Calculated properties

r2SCAN+rVV10 gives an α-In2Se3/α-In2Se3 bilayer (top layer fourfold side up, bottom layer fourfold side down) undergoing interlayer translation from AbBcA BaCcB to AbBcA CbAaC (ε_xx = ε_yy = -1%, atomic planes listed from the bottom, A/B/C for anions and a/b/c for cations) (remark: not checked against measurements; a layer's own planes slip at some shifts, so it may keep its form only by symmetry; a change to the β form may be easier than sliding) a sliding energy barrier of 20.35 meV per unit cell and an area-normalized sliding barrier of 1.478 meV Å⁻². optB86b-vdW predicts that a bilayer of α-In2Se3-type Ga2Se3 (fourfold side down) on α-In2Se3-type Ga2Se3 (fourfold side up) sliding from AcBbA BaAcB to AcBbA CbBaC stacking (site letters run upward through the stack, cations lowercase and anions uppercase) (remark: not checked against measurements; sensitive to the choice of valence shells; a change to the β form may be easier than sliding) has a sliding barrier (out of AcBbA CbBaC stacking) of 19.23 meV per unit cell, a sliding barrier per area (out of AcBbA CbBaC stacking) of 1.537 meV/Å² and a sliding barrier (out of AcBbA BaAcB stacking) of 13.03 meV per unit cell.